We ran r²SCAN0 on monoclinic Mo3S2Se3Te (Cm, monoclinic) and found that its computed minimum direct energy gap is 2.516 eV. We ran WC on orthorhombic ordered Ge0.5Si0.5O2 (Cmmm, orthorhombic) and found that its computed minimum direct energy gap is 2.928 eV.